## orthorhombic intermetallic Yb3Ag4 (Immm)
r2SCAN results
formation energy: -0.30 eV/atom

## orthorhombic CuSbSCl2 (Cmcm)
HSE06+D3 results
formation energy: -0.63 eV/atom

## orthorhombic intermetallic Zr3Ir3PbBi2 (Imm2)
r2SCAN results
bulk modulus: 143 GPa

## orthorhombic NaMnFeF7 (sodium manganese iron fluoride) (Imma)
r²SCAN+U results
magnetic moment: 0.10 μB/atom

## tetragonal Ta2NiSe (tantalum nickel selenide) (P4/nmm)
r²SCAN+rVV10 results
formation energy: -0.38 eV/atom

## orthorhombic HgTlAs (mercury thallium arsenide) (Pnma)
r²SCAN+rVV10 results
volume: 25.4 Å³/atom

## orthorhombic intermetallic Cs2PtBi2 (Cmcm)
r²SCAN+rVV10 results
volume: 39.7 Å³/atom

## As2SeS2 (P21/c)
HSE06 results
calculated least direct gap: 2.62 eV

## K3NiO3 (C2/m), double counting: following, kelvin: 600
PBEsol+DMFT at 600 K with no U on the anions results
magnetic ions' share of the states at the poorer edge of the gap by DMFT, taken as 0 if there is no gap or a wide band sets it: 40 %

## HfFe8Al4 (I4/mmm)
r2SCAN results
density: 7.00 g/cm³
cohesive energy: 4.66 eV/atom
states at Fermi level: 0.52 per eV per atom

## monoclinic Ca2GeSiN4 (Cm)
r²SCANh results
calculated band gap: 3.51 eV

## B2SeS (R-3m)
r²SCAN+rVV10 results
density: 3.67 g/cm³
energy above competing phases: 39 meV/atom
cohesive energy: 4.90 eV/atom

## VFeSb (P-3m1)
PBE results
density: 8.23 g/cm³
energy above competing phases: 266 meV/atom
cohesive energy: 4.27 eV/atom
states at Fermi level: 0.87 per eV per atom

## HgSnF8 (Cmmm)
optB86b-vdW results
formation energy: -1.71 eV/atom

## orthorhombic CaLuRu2B4 (calcium lutetium ruthenium boride) (Pmc21)
r2SCAN results
volume: 12.1 Å³/atom

## Cs3(B12H12)Br (R-3m)
r2SCAN results
density: 2.74 g/cm³
energy above competing phases: -7 meV/atom
cohesive energy: 4.32 eV/atom